Within PW91, the (100) surface of Co2NiSi6 (space group I4/mmm) (7.5 Å film) is found to have a total density of states (TDOS) at E_F of 0.549 states/eV per atom.

Within DFT-PBE, Sn3C2Ge (space group P3m1) is found to have a unit-cell parameter a of 3.820 Å, a unit cell dimension c of 9.732 Å, a density of 6.114 g/cm^3, an avg. NN distance r_NN of 2.291 Å and a shortest interatomic distance d_min of 2.218 Å.

A (10-10)-oriented surface of ZrTa2C3 (zirconium tantalum carbide) (space group P-3m1) (11.0 Å film) was studied in vdW-DF-cx, where its density of electronic states g(E) within roughly 0.2 eV on either side of the Fermi level equals 0.272 states/eV per atom.

A (100)-oriented surface of TaWN2 (tantalum tungsten nitride) (space group Imm2) (7.3 Å film) was studied in DFT (r2SCAN) (remark: doubtful: it includes the strain energy of another functional's geometry), where its E_surf equals 2.52 J/m^2.

Within DFT-PBE, C15 HfNi2 is found to have a theoretical bandgap of 0.00 eV.

Within DFT-PBEsol, Pt substituting for Ni in CoPdNiSi6 (space group P3m1) (1 in 4) is found to have a density of electronic states g(E) within roughly 0.4 eV on either side of the Fermi level of 0.205 states/eV per atom.

NaCl-type gadolinium monosulfide was studied in DFT-PBEsol (remark: not the ground state), where its density of electronic states g(E) within roughly 0.2 eV on either side of the Fermi level equals 0.771 states/eV per atom, its average electron speed at the Fermi level equals 4.610 10⁵ m/s, its degree of spin polarisation around E_F equals -51.13 % and its maximum local spin moment equals 6.771 Bohr magnetons.

PdSeS (space group P212121) was studied in DFT-PBEsol, where its unit-cell parameter a equals 5.605 Å, its unit-cell parameter b equals 5.711 Å, its unit cell dimension c equals 7.496 Å, its density equals 6.020 g/cm^3, its avg. NN distance r_NN equals 2.280 Å and its shortest interatomic distance d_min equals 2.258 Å.